Calculated properties

Task: estimate the r2SCAN result for osmium [P63/mmc, #194] ([2-1-10] tensile deformation with full transverse and shear relaxation).
Answer: volume change at 13.8% tensile strain 6.1 % and volume change at 15% tensile strain 6.2 %

Task: estimate the r2SCAN result for nickel disilicide [Fm-3m, #225] (CaF2-type, under uniaxial tensile stress along [110]) (remark: past the first instability in r2SCAN).
Answer: volume change at 17.5% tensile strain 8.3 %, volume change at 20% tensile strain 10.0 %, volume change at 22.5% tensile strain 11.6 %, volume change at 25% tensile strain 13.0 % and volume change at 27.5% tensile strain 12.5 %

Q: What does PBEsol give for cobalt metal [P63/mmc, #194] (stretched equally in all directions within (0001), thickness unconstrained)?
A: The relative volume change at 12% biaxial strain is 15.8 %, the relative volume change at 14% biaxial strain is 17.8 % and the relative volume change at 16% biaxial strain is 19.2 %.

Q: What does r2SCAN give for boron nitride [P63mc, #186] (B4 structure, fully relaxed (pure) shear in the (0001)[1-100] system) (remark: past the first instability in r2SCAN)?
A: The volume strain εV under 28% applied shear strain is 1.6 %, the volume strain εV under 31.5% applied shear strain is 2.3 % and the volume strain εV under 32.4% applied shear strain is 2.5 %.